{"formula": "hydroxylated (101) face of α-cristobalite SiO₂ with 4.9 OH nm⁻² present as single silanols", "case": "band of the scissor of NH2 bonded to Mo (one mode per cell) at the reacting site after the step O-MoOCl3* + NH3 → O-MoOCl2(NH2)* + HCl (earlier: MoOCl4 binds at O-H and loses Cl as HCl), 1.6 nm² cell", "xc": "r2SCAN+rVV10", "remark": "not checked against measurements; the product may have lower forms", "IR intensity per cell from the dynamic dipole normal to the surface [km/mol]": 0.0}